Calculations on the (010) face of orthorhombic BiCa2Na3O6 (space group Fddd, orthorhombic) (O termination above Na3Ca2BiO4, from the bulk band edges) with r2SCAN yield an ionization energy of 5.18 eV.

Calculations on the (010) face of orthorhombic InYSr2S5 (space group Cmc2_1, orthorhombic) (S termination above In, from the bulk band edges) with r2SCAN yield an ionization energy of 6.42 eV.